Calculated properties

r2SCAN+rVV10 predicts that F-substituted (4.3 N per nm², 3 F per N removed) AlN(10-10) with one F atop each top Al and one H atop each top N (surface unit cell of 0.93 nm²) (remark: a rebuilt layer, which a real surface needn't reach; from a provisional projection) has a mean ICOHP for F-Al pairs where the added F binds to 2 Al of -5.07 eV and an ICOBI bond index of the F–Al bonds, averaged over added F with Al coordination number 2 of 0.37.
DFT (r2SCAN) gives a Zn atom (neighbours O at 1.92, 2.00 and 2.06 Å; H at 1.64 Å; nearest metal Zn at 2.98 Å; 1.64 Å from the defect) at an O vacancy holding one H (charge -1; as H on metal; the missing O was bonded to 2 In and 2 Zn; nearest metals In at 1.7 Å, In at 2.1 Å, Zn at 2.3 Å, Zn at 2.3 Å and In at 3.2 Å) in amorphous mixed oxide of indium, gallium and zinc in the atomic proportions 4:2:3 (remark: such values missed their lab check; a learned potential made the glass; metals trap two of the electrons, and in HSE06 such forms are almost never as stable as charge +1) a zinc-67 quadrupolar coupling C_Q of 14.0 MHz and a quadrupole asymmetry parameter η of 0.05.
LAK on r2SCAN geometries predicts that an O atom (bonded to 2 In and 1 Ga; to 2 In, 1 Ga and 1 Zn without the defect; 2.20 Å from the defect) at interstitial H (charge +1; as a hydroxyl; nearest metals Zn at 2.4 Å, Ga at 2.7 Å, Zn at 2.8 Å, Ga at 2.8 Å and Zn at 2.9 Å) in amorphous InGaZnO4 of low density (5.53 g/cm³) (remark: such values missed their lab check; a learned potential made the glass; the sign means little, as η is near 1) has a C_Q(¹⁷O) of 2.98 MHz.
r2SCAN on HSE06 geometries gives Mn on Zr's site in monoclinic ZrO2 (P21/c) (charge 0, spin 3/2, about C1 symmetry, nucleus: O with 1 Mn at 1.84 Å and 2 Zr at 2.10 to 2.18 Å, 1.84 Å from the atom with the most spin) (remark: in a test radical the isotropic part was over 25% off the all-electron value) a ¹⁷O isotropic hyperfine coupling constant of -1.62 MHz and an axial component of the ¹⁷O hyperfine tensor, (A∥ − A_iso)/2 of 4.13 MHz.
PBEsol ΔSCF on r2SCAN+rVV10 geometries gives a Pt atom (bonded to 4 C, and to 2 Ge of the surface) of intact adsorbed Pt(MeCp)Me3 on bare Ge(100) in the p(2×2) buckled-dimer reconstruction (adsorbed at an areal density of 0.78/nm²) (remark: its lab check passed, but had no case like this; partly dissociated, with a bond stretched by over 18%; its calibration, in a metal, may not carry over; at best metastable, as a reacted form is lower; less sure for a transition metal in a compound) a Pt 4f7/2 core ionization energy (relative to the vacuum level of the surface with no adsorbate, calibrated using one experimental peak) of 77.36 eV.
r2SCAN on r2SCAN+rVV10 geometries predicts that the reaction Si-H + H2S → Si-SH + H2 of one molecule with one Si-H bond in a-Si:H (10% H, H12Si108 cell) (scissile Si–H bond of 1.49 Å, picked for low TS energy, attacked Si bound to 1 H and 3 Si, leaving H bound to 1 Si) (remark: barely checked against measurements; a learned potential made the glass; other bonds change too; probably about 0.2 eV too low, to judge by coupled cluster on molecules) has a transition-state energy above the molecule's lowest state beside the bond of 1.73 eV.
DFT-PBEsol gives the band of the antisymmetric Si-C stretch of CH3 bonded to Si (mixed with the rock of CH3 bonded to Si; the lower in wavenumber of 2 such; one mode per cell) at the reacting site after the step SiMe3(NMe2) → SiMe3* + NMe2* on uncovered GaN(10-10) (1.0 nm² supercell) (remark: not checked against measurements; the product may have lower forms) an infrared intensity per cell for polarization perpendicular to the surface of 0.4 km/mol.
DFT (r2SCAN) gives an O vacancy in the interfacial region of orthorhombic Hf0.5Zr0.5O2(100) on amorphous Al2O3 (d = 3.4 Å from interface 1 into a-Al2O3, local coordination 3 × Al) (remark: one site in one model; shallow levels aren't counted; the defect moves or rebonds away from this site; a lower structure may be missing) a stable charge state with the Fermi level at the VBM of orthorhombic Hf0.5Zr0.5O2 of 2 e and a stable charge state (E_F at CBM of orthorhombic Hf0.5Zr0.5O2) of 0.00 e.
DFT (r2SCAN) gives an ordered substitutional alloy with Si occupying 1/8 of the Ti sites in TiN (titanium mononitride) (Fm-3m) (neutral Ti7SiN8 cell of symmetry Fm-3m, in tension along [100], other stresses relaxed) a strain energy at 1% tensile strain of 1.6 meV atom⁻¹, a strain energy at 2.5% tensile strain of 9.1 meV atom⁻¹, a strain energy at 5% tensile strain of 32.9 meV atom⁻¹, a strain energy at 7.5% tensile strain of 67.2 meV atom⁻¹, a strain energy at 10% tensile strain of 108.5 meV atom⁻¹ and a strain energy at 12.5% tensile strain of 153.9 meV atom⁻¹.
LAK on r2SCAN geometries predicts that GaP (F-43m) with 6.25% of the Ga atoms replaced by Cd (1.5×10²¹ cm⁻³) (regularly spaced neutral dopants, constrained to the pristine r2SCAN cell, no SO coupling) (remark: not checked against measurements) has a folding-corrected band slope dE/dk at the Fermi surface relative to the undoped band's of 0.94, a band-unfolding weight on the Fermi surface of 71 %, a Cd band character at E_F of 7.0 % and a host band weight on the substitution site before doping (at the Fermi surface) of 1.7 %.
r2SCAN+rVV10 gives a shorted BaTiO3-based FeCAP (P4mm phase, (001) orientation) with Pt(001) electrodes (17 cation planes thick, ending in BaO, fcc Pt strained to fit the film, abrupt single-domain model, with La in place of all the outermost cations at its top interface, polarized away from the top interface, at the interface that the polarization points away from) (remark: not checked against measurements) a number of contacts from film La to electrode Pt, normalized by interface area of 25.4 per nm², a shortest La(film)–Pt(electrode) distance of 3.36 Å and an average La(film)–Pt(electrode) contact distance of 3.36 Å.
TASK on r2SCAN geometries predicts that heavily doped AlSb (F-43m) with 1.56% substitution of Sb by O ([O] = 2.7×10²⁰ cm⁻³) (neutral-dopant supercell, cell held at the pristine r2SCAN+rVV10 lattice, point symmetry 3m at the site, spin-orbit coupling omitted) (remark: not checked against measurements; other states lie between the host-like edges) has a calculated doping-induced band gap change between the host-like band edges of 0.018 eV.
RPBE//rev-vdW-DF2 gives the splitting of adsorbed SiH3F into adsorbed SiH3 and one fluorine adatom on the silicon-terminated (210) face of HfSi (axis lengths b < c < a) (remark: not checked against measurements) a reaction energy E_rxn, non-interacting separate adsorbates of -0.26 eV.
a mean-field microkinetic model on r2SCAN+rVV10//rev-vdW-DF2 (worse than guessing on published processes) gives thermally activated (plasma-free) ALD of Mo5Si3 on Mo5Si3(110) with Si termination, half-cycles in the order MoF6, SiH3Cl (doses: 10 Pa for 2 s then 100 Pa for 10 s, with 5 s purges) (remark: this model missed its lab check; some by-products' volatility is assumed; saturation is unsure, as dense layers rebuild the surface; no growth of Mo5Si3; that may be false, as this functional puts deposition too far uphill) a net growth per cycle (GPC) of Mo at 100 °C of 0.00 atoms/nm², a net growth per cycle (GPC) of Si at 100 °C of 0.00 atoms/nm², a net growth per cycle (GPC) of Mo at 300 °C of 0.016 atoms/nm² and a net growth per cycle (GPC) of Si at 300 °C of 0.0055 atoms/nm².
ωB97M-V/SMD//B3LYP-D4 gives aqueous-phase Si–H bond breaking induced by F⁻ in the SiH(SiH3)2–H cluster representing Si (6 added explicit waters, c(etchant) = 1 mol/L, along the associative path) (remark: this method missed its lab check) a reactant complex (RC) electronic energy relative to infinitely separated reactants of -23.9 kJ/mol, a ΔE_elec of TS1 (Si-F formation) vs. separated reactants of 4.6 kJ/mol, an electronic energy ΔE of the addition intermediate referenced to the free reactants of 0.5 kJ/mol, a ΔE‡_elec (separated reactants → TS2, Si–H bond rupture with H transfer) of 60.3 kJ/mol and a relative electronic energy of the product complex (separated reactants set to zero) of -45.3 kJ/mol.
LAK on r2SCAN geometries gives an O atom (bonded to 3 In and 1 Zn; 2.92 Å from the defect) at an O vacancy holding one H (charge -1; as H on metal; the missing O was bonded to 3 In; nearest metals In at 2.1 Å, In at 2.6 Å, In at 2.6 Å, Ga at 2.6 Å and Ga at 3.1 Å) in amorphous mixed oxide of indium, gallium and zinc in the atomic proportions 2:1:3 (remark: such values missed their lab check; a learned potential made the glass; the structure isn't a minimum in HSE06; it may ionize in a larger cell; metals trap two of the electrons, and in HSE06 such forms are almost never as stable as charge +1) a C_Q(¹⁷O) of 2.65 MHz.